Calculated properties

HSE06 hybrid DFT predicts that a Co_Zn center in wurtzite ZnO (charge +1, spin 2, about Cs symmetry, nucleus: O with 1 Co at 1.89 Å and 3 Zn at 2.02 to 2.03 Å, 1.89 Å from the atom with the most spin, mean of 3 alike) (remark: the sign means little, as η is near 1) has an oxygen-17 quadrupole coupling constant (QCC) of 1.21 MHz and a quadrupolar asymmetry parameter η_Q of 0.98. r²SCAN on HSE06 geometries predicts that a Co_Hf center in monoclinic HfO2 [P2_1/c] (charge -1, spin 2, about C1 symmetry, nucleus: O with 1 Co at 1.92 Å and 2 Hf at 2.04 to 2.12 Å, 1.92 Å from the atom with the most spin) has an oxygen-17 quadrupole coupling constant (QCC) of -2.26 MHz and a Voronoi spin population of the atom of 0.208 electrons. r²SCAN on HSE06 geometries predicts that a Fe_Zr center in monoclinic ZrO2 (charge +2, spin 3, about C1 symmetry, nucleus: O with 1 Fe at 2.06 Å and 3 Zr at 2.12 to 2.24 Å, 2.06 Å from the atom with the most spin) has an oxygen-17 quadrupole coupling constant (QCC) of -1.92 MHz and a Voronoi spin population of the atom of 0.127 electrons. r²SCAN on HSE06 geometries gives a vacancy of O next to a vacancy of Si in alpha-quartz SiO2 [P3221] (charge -1, spin 1/2, about C1 symmetry, nucleus: O with 2 Si at 1.60 to 1.65 Å, 5.05 Å from the atom with the most spin) an oxygen-17 quadrupole coupling constant (QCC) of -5.71 MHz and a Voronoi spin population of the atom of 0.023 electrons. r²SCAN on HSE06 geometries predicts that a Fe_Ga center in monoclinic Ga2O3 (charge +1, spin 2, on the Ga site with 6 O at a mean 2.00 Å, about C1 symmetry, nucleus: O with 1 Fe at 1.87 Å and 2 Ga at 1.88 Å, 1.87 Å from the atom with the most spin) (remark: the ground state is unsure) has an oxygen-17 quadrupole coupling constant (QCC) of 6.33 MHz and a Voronoi spin population of the atom of 0.076 electrons. r²SCAN on HSE06 geometries predicts that N_O–Al_Zn in InGaZnO4 [P2/m] (Ga and Zn ordered in rows, charge +1, spin 1/2, on the O site with 2 Ga and 2 Zn at a mean 2.03 Å, about Cs symmetry, nucleus: O with 2 Ga at 1.89 to 2.17 Å and 2 Zn at 1.96 to 1.99 Å, 2.81 Å from the atom with the most spin, mean of 2 alike) (remark: the sign means little, as η is near 1) has an oxygen-17 quadrupole coupling constant (QCC) of 2.50 MHz. r²SCAN on HSE06 geometries gives a Vac_Al center in θ-Al2O3 (charge +1, spin 1, on the Al site with 4 O at a mean 1.77 Å, about C1 symmetry, nucleus: O with 3 Al at 1.76 to 1.84 Å, 7.72 Å from the atom with the most spin) (remark: the state is in doubt) an oxygen-17 quadrupole coupling constant (QCC) of 3.88 MHz and a Voronoi spin population of the atom of 0.028 electrons. r²SCAN on HSE06 geometries predicts that N on O's site next to interstitial H in anatase TiO2 [I41/amd] (charge +1, spin 1/2, about Cs symmetry, nucleus: O with 3 Ti at 1.83 to 2.01 Å, 4.28 Å from the atom with the most spin) (remark: this charge is never the stable one) has an oxygen-17 quadrupole coupling constant (QCC) of 1.27 MHz and a Voronoi spin population of the atom of 0.019 electrons. r²SCAN on HSE06 geometries gives C on N's site next to a vacancy of O in Si2N2O [Cmc21] (charge +2, spin 1/2, about C1 symmetry, nucleus: O with 2 Si at 1.62 Å, 2.81 Å from the atom with the most spin) an oxygen-17 quadrupole coupling constant (QCC) of -4.89 MHz and a Voronoi spin population of the atom of 0.023 electrons. r²SCAN on HSE06 geometries predicts that a Vac_Hf center in hafnon (HfSiO4) (charge +1, spin 1/2, about C1 symmetry, nucleus: O with 1 Si at 1.60 Å and 2 Hf at 2.14 to 2.29 Å, 2.76 Å from the atom with the most spin) (remark: the state is in doubt) has an oxygen-17 quadrupole coupling constant (QCC) of -2.55 MHz and a Voronoi spin population of the atom of 0.036 electrons. PBEsol on HSE06 geometries predicts that a N_O center in B1 MgO (charge +2, spin 1/2, about C2v symmetry, nucleus: O with 6 Mg at 2.10 to 2.16 Å, 2.72 Å from the atom with the most spin, mean of 4 alike) (remark: this charge is never the stable one; the sign means little, as η is near 1) has an oxygen-17 quadrupole coupling constant (QCC) of 0.86 MHz. r²SCAN on HSE06 geometries gives a Vac_In center in bixbyite In2O3 [Ia-3] (charge -2, spin 1/2, on the In site with 6 O at a mean 2.19 Å, about C1 symmetry, nucleus: O with 4 In at 2.17 to 2.26 Å, 2.73 Å from the atom with the most spin) (remark: this charge is never the stable one) an oxygen-17 quadrupole coupling constant (QCC) of 1.87 MHz and a Voronoi spin population of the atom of 0.054 electrons. r²SCAN on HSE06 geometries predicts that a vacancy of O in rutile SnO2 [P42/mnm] (charge +1, spin 1/2, about C2v symmetry, nucleus: O with 3 Sn at 2.05 to 2.12 Å, 2.05 Å from the atom with the most spin) has an oxygen-17 quadrupole coupling constant (QCC) of 7.59 MHz and a Voronoi spin population of the atom of 0.078 electrons. HSE06 hybrid DFT predicts that B on Ge's site in alpha-quartz GeO2 [P3121] (charge +1, spin 1, about C1 symmetry, nucleus: O with 1 B at 1.44 Å and 1 Ge at 1.81 Å, 2.41 Å from the atom with the most spin) (remark: a lower, rearranged state exists; the sign means little, as η is near 1) has an oxygen-17 quadrupole coupling constant (QCC) of 5.45 MHz and a quadrupolar asymmetry parameter η_Q of 0.98.